| Crystal | Space group | System | Functional | Cell parameter a [Å] | c lattice constant [Å] | Density [g/cm^3] | Average nearest-neighbour interatomic distance [Å] | Distance from nitrogen to the closest atom in its first coordination shell [Å] | Largest N–ligand distance in the first coordination shell [Å] |
|---|---|---|---|---|---|---|---|---|---|
| CuAu-ordered GaAlN2 | P-4m2 | -2% biaxial strain in the (001) plane | DFT (PBE) | 3.105 | 4.554 | 4.718 | 1.910 | 1.895 | 1.956 |